Calculated properties

OH-terminated amorphous SiO2 (4.1 OH nm⁻²), band of the O-H stretch of hydrogen-bonded OH bonded to Si (the higher in wavenumber of 2 such; one mode per cell) at the reacting site before the step O-H* + O-SiH3* → (O)2SiH2* + H2 (earlier: SiH3(NiPr2) binds at O-H and loses NiPr2 as HNiPr2), 1.5 nm² supercell / r²SCAN+rVV10 (remark: not checked against measurements; one small patch, and a learned potential made the glass) / infrared intensity I_⊥ (per cell, field perpendicular to the surface plane): 16 km/mol
Si(100)-(2×1) with 0.5 ML NH2 and 0.5 ML H (one of each on every dimer, NH2 all on one side of the row), band of the wag of NH2 bonded to Si (mixed with the Si-N stretch of NH2 bonded to Si; 4 modes per cell) at the reacting site before the step N-H* + MoO2Cl2 → N-MoO2Cl* + HCl, 1.2 nm² supercell / PBEsol (remark: not checked against measurements) / infrared intensity I_⊥ (per cell, field perpendicular to the surface plane): 200 km/mol
β-Si3N4(0001) with NH2 and NH coverages of 6.0 and 6.0 nm⁻², band of the bend of NH bonded to two Si (3 modes per cell) at the reacting site before the step N-H* + Hf(OMe)4 → N-Hf(OMe)3* + MeOH, 1.5 nm² supercell / rev-vdW-DF2 (remark: not checked against measurements) / infrared intensity I_⊥ (per cell, field perpendicular to the surface plane): 32 km/mol